Calculated properties

| Crystal | Case | Functional | Remark | Mean length of the S-Si bonds to the surface [Å] | Mean Bader charge of a molecule's largest adsorbed fragment [e] | Change in the cell's dipole moment from the uninhibited surface (positive if its positive end points outward) [e Å] |
|---|---|---|---|---|---|---|
| OH/H-terminated Si0.5Ge0.5(100) (Si-OH and Ge-H on every dimer, alternating from side to side along the row) | inhibitor layer of butanethiol (bound by BuSH → C4H9S* + H*, opening a bond of the surface), 1.22 nm² cell, 0.8 molecules per nm² | r2SCAN+rVV10 | this layer may not form | 2.13 | -0.71 | 0.16 |